Crystal, Theory, Remark, Thermochemical threshold energy at 0 K [eV]
gas-phase dissociative ionization e⁻ + Ta(NtBu)(NEt2)3 → Ta(NtBu)(NEt2)2 + NEt2⁺ (rearranged) + 2 e⁻, r²SCAN-D4//ωB97X-D3(BJ), not checked against measurements, 8.97
dissociative ionization of gas-phase ZrHCl by electron impact to give ZrCl⁺ + H + 2e⁻, r²SCAN-D4//ωB97X-D3(BJ), not checked against measurements, 9.63
gas-phase SiH2⁺ production via e⁻ + SiH2(PH3) → SiH2⁺ + PH3 + 2e⁻, r²SCAN-D4//ωB97X-D3(BJ), not checked against measurements, 10.12
gas-phase ion-pair process e⁻ + GeCl3(OH) → GeCl3⁺ + OH⁻ + e⁻, r²SCAN-D4//ωB97X-D3(BJ), not checked against measurements, 10.94
gas-phase dissociative electron attachment e⁻ + TiCp(NH2) → Ti(NH2) + Cp⁻, PBE0-D3(BJ)//ωB97X-D3(BJ), not checked against measurements, 2.56
gas-phase dissociative ionization e⁻ + GeH2(tBu) → GeH2⁺ (as loosely held pieces) + tBu + 2 e⁻, CCSD(T)//ωB97X-D3(BJ), not checked against measurements, 10.75
polar dissociation of an isolated SiCl2(C2H4) molecule to SiCl2⁻ and C2H4⁺ by electron impact, PBE0-D3(BJ)//ωB97X-D3(BJ), not checked against measurements, 10.07
gas-phase electron-impact dissociative ionization BrCl + e⁻ → Br⁺ + Cl + 2e⁻, PBE0-D3(BJ)//ωB97X-D3(BJ), not checked against measurements, 13.99
the gas-phase dissociative electron attachment e⁻ + OsO2F → OsO2⁻ + F, r²SCAN-D4//ωB97X-D3(BJ), not checked against measurements, 2.48
dissociative electron attachment to gas-phase S(O)H yielding SH⁻ + O, r²SCAN-D4//ωB97X-D3(BJ), not checked against measurements, 2.17
gas-phase ion-pair formation e⁻ + BiPh3 → BiPh2⁺ + Ph⁻ + e⁻, PBE0-D3(BJ)//ωB97X-D3(BJ), not checked against measurements, 8.33
"dissociative attachment (e + AuF → Au⁻ + F, gas phase)", CCSD(T)//ωB97X-D3(BJ), not checked against measurements, 0.71